Simulation summary

| formula | space group | functional | remark | enthalpy of formation [eV per atom] |
|---|---|---|---|---|
| MgHg$_{2}$BeZn$_{2}$S$_{6}$ | Cm, monoclinic | r2SCAN+rVV10 | - | -0.89 |
| CaHgI2 | No. 166 | r2SCAN | - | -1.45 |
| CdZnSe2 | I-42d | HSE06 | - | -0.82 |
| Sc$_{4}$ZrO$_{4}$ | I4/m, tetragonal | OFR2 | doubtful: it includes the strain energy of another functional's geometry | -2.65 |
| BaBi$_{2}$B$_{2}$O$_{7}$ | R32, rhombohedral | MACE-MPA-0+D3(BJ) (machine-learned potential) | - | -2.19 |
| Na$_{3}$In$_{3}$Se$_{2}$S$_{4}$ | C2/m, monoclinic | r2SCAN+rVV10 | - | -1.10 |
| AlGaTe$_{3}$ | Cc, monoclinic | SevenNet-0 (machine-learned potential) | - | -0.41 |
| MoWO$_{5}$ | Amm2, orthorhombic | r2SCAN | - | -2.14 |
| BaCdAu$_{2}$Ga | I$\bar{4}$m2, tetragonal | HSE06 | - | -0.51 |
| Fe$_{2}$AlSi | P4/mmm, tetragonal | MS-B86bl | - | -0.45 |
| KAuS2 | Pmmm | PET-OMat-S (machine-learned potential) | - | -0.58 |
| AlGa3P3As | Pm | LDA | - | -0.42 |